DFT (PBEsol) predicts that YScO2S in P4mm has a B_0 of 106 GPa.

DFT (PBEsol) gives Mo4PdSi5 in P4/mmm, tetragonal a B_0 of 212 GPa.

PET-OMAD-S (machine-learned potential) predicts that PbSi2Ge3 in P3m1, trigonal has a B_0 of 59 GPa.

DFT (PBEsol) predicts that Y2PdTe in R-3m, rhombohedral has a B_0 of 69 GPa.